First-principles data

Ge-Si oxidation in Ge(OH)3-SiH3 (cluster model for SiGe) by peroxyethanoic acid with added HF, aqueous (3 further explicit waters, etchant at 1 mol/L, its parts already together, multistep oxidation) was studied in r²SCAN-D4/SMD//B3LYP-D4 (remark: this method missed its lab check; the vibrations don't confirm a saddle), where its Gibbs energy of the eighth transition state relative to the separated reactants (H transfer, 25 °C) equals 10.2 kJ/mol.